Calculated properties

H2O adsorbed on a full inhibitor layer of octylphosphonic acid (bound by OctPO3H2 + OH* → PC8H17O3* + H* + H2O; 5.0 per nm²) on a-HfO2 slab with 6.7 surface OH per nm² (1.19 nm² surface unit cell) was studied in ωB97M-V//r²SCAN+rVV10 (remark: r2SCAN+rVV10 missed its lab check on layers' densities and losses; one patch of a glass that a learned potential made), where its molecular adsorption energy (negative if bound) equals -0.27 eV.

(1,3-cyclohexadiene)(p-cymene)ruthenium adsorbed on a full inhibitor layer of acetylacetone (enol) (bound by Hacac → C5H7O2* + ½ H2; 3.4 per nm²) on TiN (100), bare (1.78 nm² surface unit cell) was studied in r²SCAN+rVV10 (remark: not checked against measurements; its electronic state is in doubt), where its molecular adsorption energy (negative if bound) equals -0.75 eV.